DFT-r2SCAN run on Ca₃Pd₂Zn₉ (Immm) finished: volume = 18.0 Å^3/atom
DFT-r2SCAN run on PdAu₆ (R3̄m) finished: density ρ = 17.74 g/cm^3, energy relative to competing phases = 25 meV atom⁻¹, crystal binding energy relative to isolated atoms = 3.55 eV atom⁻¹, N(EF) = 0.28 per eV per atom
r2SCAN+rVV10 run on K₂Sn₂O₃ (I2₁3), (100) surface finished: specific surface energy = 0.69 J/m²
DFT-r2SCAN run on La₃Sn₂O (Pnma) finished: G-modulus = 26 GPa, tensile modulus = 66 GPa
r2SCAN+rVV10 run on Lu₂Zr₂O₇ (C2/m), (110) surface finished: specific surface energy = 1.46 J/m²
a fit to the RPA's screening (on r2SCAN's bands) run on CdZn4Te5 (P3m1) finished: inverse screening length μ = 1.15 Å⁻¹
DFT-r2SCAN run on TbO(OH) (terbium oxide hydroxide) (P2₁/m) finished: CBM effective mass = 0.47 m_e
band alignment (HSE06, as a correction to r2SCAN) run on Ba₂TiSi₂O₈ (P4bm), (210) surface (remark: from the mean of two faces 2.0 eV apart; about 0.8 eV less on a face of like energy; a learned potential puts a cut that couldn't be used 0.43 J/m² lower) finished: HSE06 valence band offset (hole barrier) from InP = 1.85 eV, HSE06 limiting barrier height from InP at the most stable surface = 1.85 eV